Computed values

Within r²SCAN+rVV10, SiHCl3 adsorbed on dried amorphous SiO2, with strained, exposed Si and 1.4 free OH per nm² (1.45 nm² cell) (remark: not checked against measurements; one patch of a glass that a learned potential made; the slab has a lower form) is found to have a molecular adsorption energy (negative if bound) of -0.57 eV.

HfI4 adsorbed on a full inhibitor layer of acetylacetone (enol) (bound by Hacac → C5H7O2* + ½ H2; 2.7 per nm²) on bare (111) face of copper (supercell area of 1.48 nm²) was studied in rev-vdW-DF2//r²SCAN+rVV10 (remark: not checked against measurements; it binds more strongly between the inhibitors), where its molecular adsorption energy (negative if bound) equals -0.43 eV.

Methoxo(methyl)bis(methylcyclopentadienyl)hafnium adsorbed on a full inhibitor layer of aniline (bound by aniline → C6H6N* + ½ H2; 2.0 per nm²) on bare (110) face of tungsten (supercell area of 1.48 nm²) was studied in rev-vdW-DF2//r²SCAN+rVV10 (remark: not checked against measurements), where its molecular adsorption energy (negative if bound) equals -0.93 eV.

Within rev-vdW-DF2//r²SCAN+rVV10, HfI4 adsorbed on a full inhibitor layer of butanal (bound by butanal → C4H7O* + ½ H2; 3.8 per nm²) on bare (0001) face of ruthenium (supercell area of 1.57 nm²) (remark: not checked against measurements; it binds more strongly between the inhibitors) is found to have a molecular adsorption energy (negative if bound) of -0.54 eV.

Mo(CO)6 adsorbed on a full inhibitor layer of butanal (bound by butanal → C4H8O*; 0.9 per nm²) on amorphous Si₃N₄, surface groups: 4.3 NH₂/nm² + 4.3 NH/nm² (supercell area of 1.16 nm²) was studied in optB88-vdW//r²SCAN+rVV10 (remark: not checked against measurements; one patch of a glass that a learned potential made; the slab has a lower form), where its molecular adsorption energy (negative if bound) equals -0.75 eV.